Calculated properties

* Sc3CO2 (Immm), (130) surface: DFT (r2SCAN) E_surf 1.34 J/m^2
* CuSiO3 (P2/m), (100) surface: r2SCAN+U E_surf 0.11 J/m^2